Calculated properties

Task: estimate the HISS result for O-site N with added F close to the a-SiO2/a-InGaZnO4 interface (1.3 Å from interface 1 on the amorphous InGaZnO4 side) (remark: one site in one model; one charge is only metastable; the glass itself may hold the carrier; includes a wider rearrangement of the stack; an unsure charge correction; its depth differs with its charge; the same calculation in HSE06 missed its lab check).
Answer: +1/0 trap level above the valence band edge of amorphous InGaZnO4 3.56 eV